Simulation summary

| formula | case | method | remark | quadrupole coupling C_Q of ¹⁷O [MHz] | field-gradient asymmetry η |
|---|---|---|---|---|---|
| amorphous InGaZnO4 (cooled at 3 K/ps) | O atom (bonded to 2 Ga and 1 Zn; 3.35 Å from the defect) at interstitial H (charge -1; as a hydroxyl; nearest metals Ga at 2.4 Å, In at 2.5 Å, Zn at 2.6 Å, In at 2.6 Å and Ga at 3.5 Å) | r2SCAN | such values missed their lab check; a learned potential made the glass; metals trap two of the electrons, and in HSE06 such forms are almost never as stable as charge +1; includes a lasting rearrangement of the glass | 4.02 | 0.65 |